Computed values

AM05 gives CsRbNa2Cd2O4 (Cm) a me* of 0.29 m_e.
r²SCAN gives LaCu2BiO2Se2 (P4mm) (+1.5% biaxial strain in the (100) plane) a calculated band-gap energy of 0.29 eV.